SrYCuS3 (P21/m); SevenNet-l3i5 (machine-learned potential) (remark: without LO-TO splitting); highest-frequency Γ mode without LO–TO splitting 293 cm-1
BaCdOPo (P63mc); DFT-PBEsol (remark: without LO-TO splitting); highest-frequency Γ mode without LO–TO splitting 482 cm-1
Fe2Pd5 (C2/c); EAM (force field) (remark: without LO-TO splitting); highest-frequency Γ mode without LO–TO splitting 225 cm-1
V8AlGe2 (C2/m); DFT-PBEsol (remark: without LO-TO splitting); highest-frequency Γ mode without LO–TO splitting 391 cm-1
Zr4InGeN2 (P-6m2); MACE-MPA-0 (machine-learned potential) (remark: without LO-TO splitting); highest-frequency Γ mode without LO–TO splitting 430 cm-1
Mg2AuSn (P4/mmm); PET-OMat-S (machine-learned potential) (remark: without LO-TO splitting); highest-frequency Γ mode without LO–TO splitting 220 cm-1
Mg8In3 (C2/m); PET-OMat-S (machine-learned potential) (remark: without LO-TO splitting); highest-frequency Γ mode without LO–TO splitting 223 cm-1
ScZrRh2 (Fm-3m); PET-OMat-S (machine-learned potential) (remark: without LO-TO splitting); highest-frequency Γ mode without LO–TO splitting 235 cm-1
Sr2ZnPAs (Cmc21); DFT-r2SCAN (remark: without LO-TO splitting); highest-frequency Γ mode without LO–TO splitting 260 cm-1
MgFeRhPt (F-43m); PET-OMat-S (machine-learned potential) (remark: without LO-TO splitting); highest-frequency Γ mode without LO–TO splitting 315 cm-1
Cu2Sb3 (R-3c); SevenNet-0 (machine-learned potential) (remark: without LO-TO splitting); highest-frequency Γ mode without LO–TO splitting 185 cm-1
Sc3ZnAl3Ge2 (P-62m); DFT-PBEsol (remark: without LO-TO splitting); highest-frequency Γ mode without LO–TO splitting 317 cm-1